First-principles data

DFT-PBEsol gives the (11-20) surface of Hf2CoAuSn2 in R3m (6.6 Å film) a surface energy of 1.88 J/m².
DFT-PBE predicts that a (11-20) slab of trigonal MgCdZnO3 in #156 (slab thickness = 4.7 Å) has a surface energy of 1.18 J/m².
r²SCAN+SOC gives the (001) surface of Ni3In2Bi2 in C2/m (10.5 Å film) (remark: doubtful: it includes the strain energy of another functional's geometry) a surface energy of 0.53 J/m².
MACE-MPA-0 (machine-learned potential) predicts that a (110) slab of tetragonal Na4H3F in #123 (slab thickness = 7.2 Å) has a surface energy of 0.29 J/m².